DFT results

When orthorhombic Fe-Pt-Ni compound Fe2PtNi (Pmmm) ((010) biaxial strain, ε = +1.6%) is calculated with LDA, the total magnetic moment per atom is 1.56 μB per atom.
We ran r2SCAN on tetragonal GdB2C2 (P4/mbm) and found that its total magnetic moment per atom is 1.42 μB per atom.